cyclo[CH2CH2CH2CH2CH2]* → cyclo[CH2CH2CH2CH2CH]* + H* on Al/Ru-terminated RuAl(110) | RPBE//rev-vdW-DF2 (remark: not checked against measurements) | reaction energy for separately adsorbed reactants and products 0.15 eV
reaction Hf(N(CH3)2)3Cp(NH)* → Hf(HN(CH3)2)(N(CH3)2)2CpN* on Hf/N-terminated HfN(100) | optB88-vdW//rev-vdW-DF2 (remark: this method puts whole depositions too far uphill) | reaction energy for separately adsorbed reactants and products 0.89 eV
amorphous SiO2 with an areal OH density of 4.1 groups/nm², reaction O-H* + O-PCl2* → (O)2PCl* + HCl (later ligand exchange; following O-H* + PCl3 → O-PCl2* + HCl; the grafted P is bonded to one O of the surface), surface supercell of 1.45 nm² | ωB97M-V//r2SCAN+rVV10 (remark: not checked against measurements; one patch of a glass that a learned potential made) | reaction energy including product desorption 0.26 eV | reaction energy to separated products at the most favorable site found 0.20 eV | reaction energy with products still adsorbed -0.05 eV | ΔE_des of the gaseous product 0.32 eV
splitting of surface-bound SiCl2CH3 into surface-bound SiClCH3 and one chlorine adatom on the molybdenum/silicon-terminated (110) face of tetragonal MoSi2 | optB88-vdW//rev-vdW-DF2 (remark: not checked against measurements) | reaction energy for separately adsorbed reactants and products -0.20 eV
Ni(111) with 4.8×10¹⁴ Cl/cm² on its terrace, etch step *NiCl + *Cl → NiCl2(g) (the Ni is an adatom, and takes Cl from the terrace), cell area 0.83 nm² | RPBE//r2SCAN+rVV10 (remark: not checked against measurements; another form of the site takes a further ligand with no barrier) | ΔE_rxn (to adsorbed products) -0.25 eV | reaction energy to the adsorbed product in its lowest form found -0.50 eV
hydrogen-covered Al0.5Ga0.5N(0001), reaction H* + H* → H2(g) (recombinative desorption) at two neighbouring top atoms (Ga-H and Ga-H), H on three of every four top atoms, 1.02 nm² cell | r2SCAN+rVV10 (remark: not checked against measurements; one random arrangement of the alloy) | ΔE_rxn (to separated products) 2.37 eV | ΔE_rxn to the adsorbed products, prior to product desorption 2.01 eV | energy required to desorb the gaseous product 0.37 eV
β2 phase of the otherwise clean GaAs(001)-(2×4) surface, reaction Al(CH3)2* → AlCH3* + CH3* (decomposition of an adsorbed fragment; the group's CH3 moves to a surface Ga atom that is two bonds from its site, and its Al atom bonds to a surface As atom that is bonded to its site) at a threefold atom at the trench's edge and the dimer atom that it bears (Ga-CH3 and As-Al(CH3)2), surface supercell of 2.55 nm² | rev-vdW-DF2//r2SCAN+rVV10 (remark: not checked against measurements; the surface rearranged as it relaxed) | reaction energy 0.58 eV
bare hexagonal La2O3(0001), etch step Cl2(g) → Cl (on 1 La) + Cl (on 2 La and 1 O) (Cl2 breaking its Cl-Cl bond), 1.20 nm² cell | r2SCAN+rVV10 (remark: not checked against measurements; the molecule's bond ends only stretched, and its full parting wasn't followed) | ΔE_rxn from isolated reactants to product -1.22 eV
amorphous GeS2, reaction Ge-S + HBr → Ge-Br + H-S of one molecule with one Ge-S bond, at one 2.22 Å bond picked as typical, with the attacked Ge bonded to 4 S, and the leaving S to 2 Ge at an angle of 106° to the bond | rev-vdW-DF2 on r2SCAN+rVV10 geometries (remark: the same calculation in r2SCAN+rVV10 missed its lab check on reaction energies; a learned potential made the glass) | E(product) − E(empty glass) − E(free molecule) 0.06 eV
reaction Al(CH3CH(CH2)CH3)3Cl* → Al(CH3CH(CH2)CH3)3* + Cl* on Al/Cu-terminated θ-CuAl2(101) | optB88-vdW//rev-vdW-DF2 (remark: this method puts whole depositions too far uphill) | reaction energy for separately adsorbed reactants and products -0.15 eV
Si0.5Ge0.5(100)-(2×1):Cl (one Cl per dimer atom), etch step (*Si)SiCl3 + *Ge-Cl → *Si-*Ge + SiCl4(g), where the two that stay were already bonded before the step (SiCl4 leaving, with a neighbour's Cl; once the site has reacted with 2 HCl), starting coordination of the Si site: 3 Cl at 2.04, 2.04, 2.04 Å + 1 Si at 2.38 Å, scissile bond 2.38 Å, A_cell = 1.22 nm² | rev-vdW-DF2//r2SCAN+rVV10 (remark: r2SCAN+rVV10 missed its lab check on desorption; includes the strain of a crowded layer; may include the relief of strain in an etched pit; one random arrangement of the alloy) | ΔEr (final state: separated products) 0.56 eV | E_des of the gaseous product 0.07 eV
step CH3C(O)CC(CH3)O* → CH3CCC(CH3)O* + O* on O-precovered RhAl(110) (Al/Rh termination, 5.9 O nm⁻²), A = 1.01 nm² | rev-vdW-DF2 (remark: not checked against measurements; the surface itself rearranges) | reaction energy for separately adsorbed reactants and products -0.53 eV
the reaction Ru(cyclo[CCHCHCHCH])(C2H5)(CO)2* → Ru(C2H5)(CO)2* + cyclo[CCHCHCHCH]* on Ru(10-11) | r2SCAN+rVV10//rev-vdW-DF2 (remark: this method puts whole depositions too far uphill; a ligand is bound by another atom than usual; an adsorbate's ring lies on the surface, and has nearly left its metal) | reaction energy for separately adsorbed reactants and products -0.05 eV
SiH2Cl2(a) → SiHCl2(a) + H(a) on Si-terminated NiSi2(111) predosed to a coverage of 15.6 Ni atoms/nm², A = 1.15 nm² | rev-vdW-DF2 (remark: not checked against measurements; an adsorbed state may be short-lived; it may split as it lands) | reaction energy for separately adsorbed reactants and products 0.10 eV
reaction Al(CH3)3Cl* + ZrCpCl2* → Zr(CH3)CpCl2* + Al(CH3)2Cl* on Al-terminated D023-ZrAl3(110) | rev-vdW-DF2 (remark: this method puts whole depositions too far uphill) | reaction energy for separately adsorbed reactants and products -0.21 eV
hydrogen-covered AlN(000-1), reaction GaCl3(g) + H* → GaCl2* + HCl(g) (exchange with a surface group; the molecule's Cl atom bonds to the surface group's H atom, and the rest of the molecule stays on the surface) at a surface N atom, H on three of every four top atoms, 1.00 nm² cell | RPBE//r2SCAN+rVV10 (remark: not checked against measurements) | reaction energy from separated reactants to separated products 0.39 eV
SiH2CH3(a) → CH3(a) + SiH2(a) on the platinum (111) surface | optB88-vdW//rev-vdW-DF2 (remark: not checked against measurements) | reaction energy for separately adsorbed reactants and products -0.46 eV
splitting of surface-bound HCOOH into surface-bound COOH and one hydrogen adatom on iridium (211) precovered with methylcyclopentadienyl at an areal density of 1.6 nm⁻², A = 1.82 nm² | rev-vdW-DF2 (remark: not checked against measurements) | reaction energy for separately adsorbed reactants and products -1.04 eV
LiF(100) facet, ligand transfer F* + AlH(CH3)2 → H* + AlF(CH3)2, which hands H to a top Li atom (originally bonded to 5 F), cell area 1.18 nm² | r2SCAN+rVV10 (remark: not checked against measurements; the ligand ends on another atom) | reaction energy from the separated reactants to the separated products 0.71 eV
CH2OH(ads) → CH2(ads) + OH(ads) on NiAl(100) with Al termination | optB88-vdW//rev-vdW-DF2 (remark: not checked against measurements) | reaction energy for separately adsorbed reactants and products -1.94 eV
otherwise clean silicon(001)-2×1, strained by +3.0% in-plane, reaction SiH2Cl* → SiHCl* + H* (decomposition of an adsorbed fragment; the group's H moves to a surface Si atom that is three or more bonds from its site, and its Si atom bonds to a surface Si atom that is two bonds from its site) at the two atoms of one dimer (Si-SiH2Cl and Si-Cl), surface supercell of 2.51 nm² | r2SCAN+rVV10 (remark: not checked against measurements; a bare dimer is flat rather than buckled in some state; on this stretched face a flat dimer may be lower; the reference surface relaxed to a lower form) | reaction energy -0.84 eV
the reaction SiH3CH3* → SiH2CH3* + H* on Si-terminated CoSi2(111) precovered with 0.7 iPr-dad per nm², 1.49 nm² cell, iPr-dad: 1,4-diisopropyl-1,4-diazabutadiene | RPBE//rev-vdW-DF2 (remark: not checked against measurements) | reaction energy for separately adsorbed reactants and products -0.64 eV
reaction ZrF4* + SiI3* → ZrF3* + SiFI3* on ZrSi2(021) with Si termination (axis convention c < a < b) | rev-vdW-DF2 (remark: this method puts whole depositions too far uphill) | reaction energy for separately adsorbed reactants and products 0.88 eV
amorphous Ta2O5 with an areal OH density of 4.7 groups/nm², reaction O-H* + O-AlMe(OiPr)* → (O)2Al(OiPr)* + CH4 (later ligand exchange; following O-H* + AlMe2(OiPr) → O-AlMe(OiPr)* + CH4; the grafted Al is bonded to one O and one OH of the surface), surface supercell of 1.27 nm² | r2SCAN+rVV10 (remark: not checked against measurements; may be largely strain; one patch of a glass that a learned potential made) | reaction energy including product desorption -0.35 eV | reaction energy with products still adsorbed -0.53 eV | ΔE_des of the gaseous product 0.19 eV